Simulation summary

Q: What does r²SCAN and r²SCAN+rVV10 give for WMo2Se2S4 (P3m1)?
A: The refractive index for light polarized perpendicular to the c axis is 3.789 and the refractive index nc (E ∥ c) is 2.304.

Task: estimate the r2SCAN result for LiLa(CN2)2 (P21/m, No. 11) (600 K).
Answer: κL,a 2.2 W/(m·K), κph ∥ b 2.2 W/(m·K) and c-axis phonon thermal conductivity kph 2.1 W/(m·K)

Task: estimate the HSE06 + spin-orbit coupling result for mobile holes (h⁺) in barium trimolybdate (BaMo3O10) (P21/c, No. 14) (remark: The holes are so heavy that they may hop rather than move in bands, which the calculation assumes).
Answer: S at carrier concentration 1e+18 cm⁻³ and T = 600 K 822 uV/K, S at carrier concentration 1e+19 cm⁻³ and T = 600 K 623 uV/K, S at carrier concentration 1e+20 cm⁻³ and T = 600 K 425 uV/K and S at carrier concentration 1e+21 cm⁻³ and T = 600 K 225 uV/K

Q: What does r2SCAN give for zinc titanium nitride (ZnTiN2) (P3m1, No. 156) (remark: signs depend on the cell's orientation)?
A: The linear electro-optic coefficient r51 is 30.0 pm/V, the linear electro-optic coefficient r22 is -1.20 pm/V, the linear electro-optic coefficient r13 is 0.12 pm/V and the linear electro-optic coefficient r33 is 0.02 pm/V.

Task: estimate the r²SCAN + spin-orbit coupling result for mobile holes (h⁺) in Na4Ti5O12 (C2/m, No. 12).
Answer: S at carrier concentration 1e+18 cm⁻³ and T = 600 K 785 uV/K, S at carrier concentration 1e+19 cm⁻³ and T = 600 K 587 uV/K, S at carrier concentration 1e+20 cm⁻³ and T = 600 K 389 uV/K and S at carrier concentration 1e+21 cm⁻³ and T = 600 K 195 uV/K

Task: estimate the HSE06 + spin-orbit coupling result for mobile holes (h⁺) in Sr4Mg3F14 (P-62m, No. 189) (remark: The holes are so heavy that they may hop rather than move in bands, which the calculation assumes).
Answer: S at carrier concentration 1e+18 cm⁻³ and T = 600 K 840 uV/K, S at carrier concentration 1e+19 cm⁻³ and T = 600 K 641 uV/K, S at carrier concentration 1e+20 cm⁻³ and T = 600 K 444 uV/K and S at carrier concentration 1e+21 cm⁻³ and T = 600 K 250 uV/K

Task: estimate the HSE06 + spin-orbit coupling result for negative charge carriers (e⁻) in half-Heusler LiInSn.
Answer: S at carrier concentration 1e+18 cm⁻³ and T = 900 K -49 uV/K, S at carrier concentration 1e+19 cm⁻³ and T = 900 K -54 uV/K, S at carrier concentration 1e+20 cm⁻³ and T = 900 K -92 uV/K and S at carrier concentration 1e+21 cm⁻³ and T = 900 K -96 uV/K

Task: estimate the r²SCAN+rVV10 result for BaSrAgSb (F-43m, No. 216) (300 K).
Answer: median mean free path of heat carriers 6.6 nm, median phonon group velocity (heat-carrying modes) 1.4 km s⁻¹ and median relaxation time of heat-carrying phonons 4.3 ps

Q: What does r2SCAN give for Gd6BiO12 (R-3, No. 148) (600 K)?
A: The phonon frequency below which 50% of the heat is carried is 54 cm^-1 and the phonon frequency below which 90% of the heat is carried is 136 cm^-1.

Task: estimate the r²SCAN+rVV10 and r²SCAN result for Sr14Sn3As12 (R3, No. 146).
Answer: strongest infrared line wavenumber 162 cm^-1, intensity of the strongest IR band 816 km/mol, combined IR intensity of all vibrational modes 7961 km/mol and maximum polar-mode LO frequency ωLO 220 cm^-1

Q: What does r2SCAN give for zinc blende cadmium monosulfide (F-43m, No. 216)?
A: The F_vib including zero-point energy at 50 K is 31 meV per atom, the F_vib including zero-point energy at 100 K is 25 meV per atom, the F_vib including zero-point energy at 200 K is 3 meV per atom, the F_vib including zero-point energy at 298 K is -29 meV per atom, the F_vib including zero-point energy at 600 K is -172 meV per atom and the F_vib including zero-point energy at 1000 K is -421 meV per atom.

Q: What does r2SCAN give for La2MnZnAs2O2 (P-4m2, No. 115) (600 K)?
A: The median group velocity vg of the heat carriers in the most thermally resistive direction is 1.9 km s⁻¹ and the median heat-carrier lifetime in the least thermally conductive direction is 21 ps.